First-principles data

Compound, Symmetry, Method, Remark, E_f [eV/atom], experiment
trigonal Ta2CO, #164, r²SCAN, -, -0.96, -
monoclinic Ba4O3F2, #12, r²SCAN, -, -3.18, -
monoclinic Ba2ZnCdSn2, #12, LDA, doubtful: it includes the strain energy of another functional's geometry, -0.54, -
MnPbO3, R-3, PBEsol, -, -1.55, -
orthorhombic Hf4AuZn, #65, r²SCAN, -, -0.33, -
trigonal Sc2HfAu2, #164, SCAN, -, -0.69, -
tetragonal SrZn2P4, #139, r²SCAN, -, -0.32, -
monoclinic GeSO, #8, rVV10, -, -0.83, -
MoGaO4, I41md, HSE06, -, -1.86, -
triclinic AlClBr2, #1, PET-MAD-S 1.6+D3(BJ) (machine-learned potential), -, -1.59, -
tetragonal Cu2CdSiS4, #121, LDA, -, -0.63, -
tetragonal KZn2AlS4, #121, PBEsol+D3(BJ), doubtful: it includes the strain energy of another functional's geometry, -0.98, -
BiSbTe2Cl2, Pm, optB88-vdW, -, -0.64, -
monoclinic zirconium(IV) sulfide, #12, r2SCAN+D3(BJ)-ATM, doubtful: it includes the strain energy of another functional's geometry, -1.83, ZrS2 (P-3m1): formation enthalpy -135.3 kcal/mol (298 K)
tetragonal TiCo4Cu3, #139, PET-OMat-S (machine-learned potential), -, 0.02, -
tetragonal Nb3Te2, #139, HSE06+D3(BJ), -, -0.47, -